| compound | symmetry | functional | result |
|---|---|---|---|
| intermetallic NbBeBi | Cmcm, orthorhombic | r2SCAN+rVV10 | Be–Be nearest-neighbor distance 2.11 Å; distance between the nearest niobium and beryllium atoms 2.50 Å; distance between the nearest beryllium and bismuth atoms 2.55 Å |
| fransoletite (Ca3Be2(HPO4)2(PO4)2·4H2O) | - | r2SCAN | distance between the nearest hydrogen and oxygen atoms 0.98 Å; distance between the nearest phosphorus and oxygen atoms 1.52 Å; distance between the nearest beryllium and oxygen atoms 1.59 Å; distance between the nearest calcium and oxygen atoms 2.28 Å |
| MnBAsO | Pmc21 | r2SCAN | distance between the nearest boron and oxygen atoms 1.39 Å; distance between the nearest boron and arsenic atoms 2.23 Å; distance between the nearest manganese and arsenic atoms 2.46 Å |
| zinc cobalt fluoride ZnCoF5 | P21/c, monoclinic | r2SCAN+U | distance between the nearest cobalt and fluorine atoms 1.84 Å; distance between the nearest zinc and fluorine atoms 1.91 Å |
| intermetallic RhCu8Zn6 | R-3, rhombohedral | r2SCAN | Cu–Cu nearest-neighbor distance 2.46 Å; distance between the nearest copper and zinc atoms 2.48 Å; distance between the nearest rhodium and zinc atoms 2.50 Å |
| C13H13F3O2 | P-1, triclinic | r2SCAN+rVV10 | distance between the nearest hydrogen and oxygen atoms 0.99 Å; distance between the nearest carbon and hydrogen atoms 1.08 Å; distance between the nearest carbon and oxygen atoms 1.22 Å; distance between the nearest carbon and fluorine atoms 1.34 Å; C–C nearest-neighbor distance 1.39 Å |
| MgRhTeO6 | P-31c | r2SCAN | distance between the nearest tellurium and oxygen atoms 1.94 Å; distance between the nearest rhodium and oxygen atoms 1.99 Å; distance between the nearest magnesium and oxygen atoms 2.14 Å |
| sodium palladium arsenide NaPd5As2 | Immm, orthorhombic | r2SCAN | distance between the nearest palladium and arsenic atoms 2.42 Å; distance between the nearest sodium and arsenic atoms 3.10 Å |
| zirconium vanadium telluride ZrV2Te6 | C2/m, monoclinic | r2SCAN+rVV10 | distance between the nearest vanadium and tellurium atoms 2.72 Å; distance between the nearest zirconium and tellurium atoms 2.85 Å |
| sodium cobalt protactinium oxide Na4Co3PaO8 | C2/m, monoclinic | r2SCAN+U | distance between the nearest cobalt and oxygen atoms 1.90 Å; distance between the nearest protactinium and oxygen atoms 2.17 Å; distance between the nearest sodium and oxygen atoms 2.34 Å |
| platinum silver boride Pt2AgB2 | I4/mmm, tetragonal | r2SCAN | distance between the nearest platinum and boron atoms 2.13 Å; distance between the nearest platinum and silver atoms 2.84 Å |
| Cu2AgYSr2O7 | Ima2, orthorhombic | r2SCAN | distance between the nearest copper and oxygen atoms 1.91 Å; distance between the nearest silver and oxygen atoms 2.05 Å; distance between the nearest yttrium and oxygen atoms 2.37 Å; distance between the nearest strontium and oxygen atoms 2.39 Å |